With LDA, we obtain for a Zr atom occupying an Y lattice site (Zr_Y) (17-fold site) in monoclinic Ga₈Ag₃Y₃ [C2/m, monoclinic] (1 in 6) a mean density of states in a window of roughly ±0.4 eV centred on EF of 0.338 states/eV per atom.

With HSEsol, we obtain for a neutral Cu vacancy in PdCu2In [P4/mmm] (32-atom cell) a mean density of states in a window of roughly ±0.4 eV centred on EF of 0.285 states/eV per atom.

With optB88-vdW, we obtain for Ir5RhAl6 [Cmmm] a mean density of states in a window of roughly ±0.4 eV centred on EF of 0.322 states/eV per atom.

With PBEsol, we obtain for tetragonal InZnAg₂ [I4/mmm, tetragonal] a mean density of states in a window of roughly ±0.4 eV centred on EF of 0.282 states/eV per atom.